Crystal & Space group & Functional & Formation energy per atom [eV per atom] \\
\hline
monoclinic beryllium iron oxide Be15FeO16 & Cm & r2SCAN+U & -2.89 \\
tetragonal calcium lanthanum yttrium telluride Ca2LaY5Te8 & P4/mmm & r2SCAN+rVV10 & -1.65 \\
rhombohedral Ba-Cu compound Ba2Cu3 & R-3m & r2SCAN+rVV10 & 0.01 \\
orthorhombic sodium vanadium oxide NaV2O5 & Pmmn & r2SCAN+U & -2.42 \\
rhombohedral Pd-Cu-Cd-In compound PdCu4Cd4In & R3m & r2SCAN & -0.07 \\
orthorhombic Ag-Hg compound Ag2Hg & Immm & r2SCAN & 0.03 \\
monoclinic ScOF & P21/c & r2SCAN & -4.08 \\
orthorhombic tin phosphide SnP & Cmcm & r2SCAN & 0.11 \\